LDA run on Pb2ZrTiO6 (No. 25), +1.2% biaxial strain in the (010) plane (remark: doubtful) finished: average electron effective mass = 0.88 m_e
PBE run on B5As2Sb3 (No. 160) finished: average electron effective mass = 0.32 m_e